Computed values

Q: What does DFT-LDA give for hexachlorobenzene (C<sub>6</sub>Cl<sub>6</sub>) (-0.5% equibiaxial strain in (100)) (remark: doubtful)?
A: The m<sub>e</sub>* is 4.65 m0.

Task: estimate the r²SCAN+rVV10 result for Hf<sub>3</sub>PtS<sub>6</sub>Se<sub>2</sub> (space group #12).
Answer: m<sub>e</sub>* 0.56 m0

Task: estimate the r2SCAN meta-GGA result for Cs<sub>2</sub>HfNa<sub>2</sub>Se<sub>4</sub> (space group #21).
Answer: m<sub>e</sub>* 0.50 m0

Task: estimate the r²SCAN+D3(BJ) result for CdCuGaS<sub>3</sub> (space group #9) (P1 configuration, 71% heteroatomic pairs).
Answer: m<sub>e</sub>* 0.15 m0

Q: What does r2SCAN meta-GGA give for Pb<sub>5</sub>SrTe<sub>6</sub> (space group #12) ((001) in-plane biaxial strain of +3%, no out-of-plane cell relaxation)?
A: The m<sub>e</sub>* is 0.21 m0.

Task: estimate the HSE06 hybrid DFT result for CdPb4Se5 (space group I4/mmm) (-1% biaxial strain in the (110) plane).
Answer: m<sub>e</sub>* 0.20 m0

Q: What does HSE06 hybrid DFT give for CdSeSnTe (space group #186)?
A: The m<sub>e</sub>* is 0.12 m0.

Q: What does r²SCAN+D4 give for C<sub>4</sub>F<sub>6</sub>I<sub>2</sub>Te (space group #15)?
A: The m<sub>e</sub>* is 2.58 m0.

Q: What does DFT-LDA give for Cl<sub>6</sub>CsNaRbY (space group #216) ((001) in-plane biaxial strain of -2.4%, no out-of-plane cell relaxation)?
A: The m<sub>e</sub>* is 1.20 m0.

Q: What does DFT (PBEsol) give for Ca9Te2SeC9 (space group P-62m)?
A: The m<sub>e</sub>* is 1.15 m0.

Q: What does vdW-DF3-opt1 give for Br<sub>2</sub>Cl<sub>4</sub>Rb<sub>2</sub>Te (space group #139) (same cell size and shape as Cs<sub>2</sub>TeCl<sub>4</sub>Br<sub>2</sub>)?
A: The m<sub>e</sub>* is 0.47 m0.

Task: estimate the r2SCAN meta-GGA result for BaO<sub>4</sub>Pb<sub>3</sub> (space group #65) (remark: doubtful).
Answer: m<sub>e</sub>* 0.18 m0

Q: What does TASK give for InAsO4 (space group P21/c)?
A: The m<sub>e</sub>* is 0.27 m0.

Experiment gives Nb2O5 (α) an electron mass of 4 m_e (oxygen-deficient, n-type, Seebeck effect).
Task: estimate the GLLB-SC result for R-Nb<sub>2</sub>O<sub>5</sub> (space group #12) (uniaxially strained by +2.4% along [001], zero transverse strain).
Answer: m<sub>e</sub>* 0.89 m0

Task: estimate the DFT (PBEsol) result for Al<sub>2</sub>GaN<sub>6</sub>Sc<sub>3</sub> (space group #8) (uniaxially strained by +1.6% along [001], zero transverse strain).
Answer: m<sub>e</sub>* 0.74 m0

Task: estimate the DFT (PBEsol) result for Al<sub>7</sub>NP<sub>6</sub> (space group #119).
Answer: m<sub>e</sub>* 0.42 m0

Task: estimate the DFT (PBEsol) result for KLiO<sub>4</sub>Zn<sub>3</sub> (space group #8).
Answer: m<sub>e</sub>* 0.28 m0

Task: estimate the r²SCAN+D4 result for O<sub>3</sub>S (space group #14).
Answer: m<sub>e</sub>* 0.79 m0

Q: What does r²SCAN+D3(BJ)-ATM give for C<sub>4</sub>H<sub>6</sub>N<sub>2</sub>S<sub>4</sub> (space group #2) (at 1 gigapascals)?
A: The m<sub>e</sub>* is 2.51 m0.

Task: estimate the DFT (PBEsol) result for Ca<sub>2</sub>O<sub>6</sub>SnTi (space group #225) (same cell size and shape as Pb<sub>2</sub>TiSnO<sub>6</sub>) (remark: doubtful).
Answer: m<sub>e</sub>* 2.28 m0

Task: estimate the DFT-LDA result for GaBN2 (space group P3m1) (-1% biaxial strain in the (0001) plane) (remark: doubtful).
Answer: m<sub>e</sub>* 0.52 m0

Q: What does HISS give for CH6BF4N3 (space group R3m) (at 4 GPa)?
A: The m<sub>e</sub>* is 1.83 m0.

Task: estimate the r²SCAN+D3(BJ) result for C<sub>8</sub>H<sub>20</sub>AuF<sub>6</sub>N<sub>4</sub>P (space group #12) (at 3 gigapascals) (remark: doubtful).
Answer: m<sub>e</sub>* 1.60 m0

Task: estimate the vdW-DF-C09 result for Br<sub>3</sub>ClCs<sub>2</sub>Ge (space group #71) (-3% equibiaxial strain in (001)).
Answer: m<sub>e</sub>* 0.16 m0

Q: What does r2SCAN meta-GGA give for Bi<sub>3</sub>O<sub>2</sub>S<sub>4</sub>Sb (space group #8) (at 6 gigapascals)?
A: The m<sub>e</sub>* is 0.26 m0.

Q: What does r2SCAN meta-GGA give for Bi<sub>2</sub>O<sub>6</sub>Te (space group #41) (+0.75% equibiaxial strain in (001))?
A: The m<sub>e</sub>* is 0.48 m0.

Task: estimate the DFT-LDA result for Cs<sub>2</sub>F<sub>6</sub>Mn (space group #164) (-1% equibiaxial strain in (0001)) (remark: doubtful).
Answer: m<sub>e</sub>* 6.93 m0

Q: What does DFT-LDA give for C<sub>7</sub>H<sub>10</sub>O<sub>5</sub> (space group #4) (at 6 gigapascals)?
A: The m<sub>e</sub>* is 4.17 m0.

Task: estimate the DFT (PBEsol) result for Br<sub>3</sub>CsMn (space group #194) (+1% equibiaxial strain in (0001)) (remark: not the ground state).
Answer: m<sub>e</sub>* 1.37 m0

Task: estimate the r2SCAN meta-GGA result for n = 2 Ruddlesden–Popper O<sub>7</sub>Sr<sub>3</sub>Ti<sub>2</sub> (-4.5% equibiaxial strain in (110)).
Answer: m<sub>e</sub>* 0.62 m0

Q: What does DFT (PBEsol) give for Al<sub>3</sub>As<sub>7</sub>Ga<sub>3</sub>In (space group #160) (-2.25% equibiaxial strain in (0001))?
A: The m<sub>e</sub>* is 0.05 m0.

Task: estimate the vdW-DF-cx result for CsKTeSe (space group P3m1).
Answer: m<sub>e</sub>* 0.31 m0